HSE06 run on Al on Ga's site near the interface of amorphous SiO2 on β-Ga2O3(-201), 2.5 Å into the β-Ga2O3 from interface 1 (remark: one site in one model; a metastable level; includes a wider rearrangement of the stack; involves a charge at which the stack's own anions bond to each other; this method missed its lab check) finished: (+2/+1) charge transition level above the VBM of β-Ga2O3 = 1.47 eV